Calculations on a neutral H interstitial in rock-salt LaS [Fm-3m] (32-atom cell) with PBEsol yield an average DOS within approximately ±0.4 eV of the Fermi level of 0.511 states/eV per atom.
With HSE06, we obtain for rhombohedral Zr2V3W [R-3m, no. 166] an average DOS within approximately ±0.4 eV of the Fermi level of 1.127 states/eV per atom.
Calculations on In substituting for Cu in chalcopyrite CuBSe2 [I-42d] (1 in 10) with RS-DDH yield a calculated largest energy gap near the Fermi level of 1.097 eV and a calculated E_LUMO − E_HOMO of 0.868 eV.
Calculations on a film, in (001) orientation, of Mg2Zr2Zn (about 10 Å thick (on the ordered crystal's own axes)) with HSE06 yield an average DOS within approximately ±0.2 eV of the Fermi level of 0.547 states/eV per atom.
With MACE-MPA-0 (machine-learned potential), we obtain for Pd3PtP2Te6 [P-3m1] a K_0 of 42 GPa.
With PBEsol, we obtain for monoclinic ordered Cd0.25Hg0.25Mg0.5S0.25Se0.75 [Cm, no. 8] a ΔH_f of -0.8 eV per atom.
With r²SCAN+D3(BJ), we obtain for a monoclinic Ca3Zn2Ge4(010) slab [C2/m, no. 12] (8.4 Å film) an average DOS within approximately ±0.2 eV of the Fermi level of 0.329 states/eV per atom.
With PET-OMat-S (machine-learned potential), we obtain for tetragonal Nb5Mo4Al [P4/mmm, no. 123] an average volume per atom of 17 Å³/atom.
Calculations on Zr at the Ti position in hexagonal Ti2GaN [P63/mmc, no. 194] (1 in 16) with OFR2 yield an average DOS within approximately ±0.4 eV of the Fermi level of 0.434 states/eV per atom.
Calculations on vanadium at the Sc position (next to 4 As and 2 Se) in orthorhombic Sc5As2Se2 [Cmce, no. 64] (1 in 20) with PET-OMAD-S (machine-learned potential) yield a substitution energy E_sub of 1.2 eV.
With HSE06, we obtain for a tetragonal ScZrTaO6(100) slab [P42nm, no. 102] (7.2 Å film) an average nearest-neighbour interatomic distance of 1.951 Å, an extent of the slab's atomic coordinates along the surface normal of 6.845 Å and a minimum interatomic distance of 1.859 Å.
With r²SCAN+rVV10, we obtain for a neutral Sc vacancy in Sc2TeS [P63/mmc] (32-atom cell, from the pure elements) an E_f of 1.6 eV.
With HSEsol, we obtain for a rhombohedral Pb2Cd2SnSe5(010) slab [R-3m, no. 166] (8.4 Å film) a calculated band gap E_g of 1.5 eV.
With PBEsol+D3, we obtain for a monoclinic ordered InP0.4As0.4Sb0.2(010) slab [Cm, no. 8] (8.6 Å film) (remark: doubtful: it includes the strain energy of another functional's geometry) a specific surface energy of 0.7 J m-2.
Calculations on Mg at the Ta position in trirutile Ta2VO6 (1 in 8) with mTASK (remark: not the ground state) yield a calculated E_LUMO − E_HOMO of 0.000 eV.
With HSE06, we obtain for the (100) surface of Ti2C [Pnma] (19.8 Å film) a calculated band gap E_g of 0.0 eV.